{"formula": "Mo1 O6 Re1", "sg": "P4mm", "xc": "SevenNet-l3i5 (machine-learned potential)", "atomic volume [Å³/atom]": 14.0}
{"formula": "SnGeSi2O8", "sg": "P1", "xc": "DFT-PBEsol", "atomic volume [Å³/atom]": 15.3}